{"compound": "ScBiSe", "space_group": "P4/nmm, #129", "method": "hybrid DFT (HSE06)", "calculated VBM–CBM gap [eV]": 0.00}
{"compound": "Y4PtIn3", "system": "(110) film, about 10 Å thick (on the ordered crystal's own axes), with Lu for the outermost Y", "method": "vdW-DF2", "calculated VBM–CBM gap [eV]": 0.00}
{"compound": "Hf4GaAsN2", "space_group": "P-6m2, #187", "system": "(11-20) slab, 4.9 Å film", "method": "hybrid DFT (HSE06)", "calculated VBM–CBM gap [eV]": 0.00}
{"compound": "NbPtCu", "space_group": "P-6m2, #187", "system": "(11-20) slab, 4.3 Å film", "method": "DFT (r2SCAN)", "calculated VBM–CBM gap [eV]": 0.00}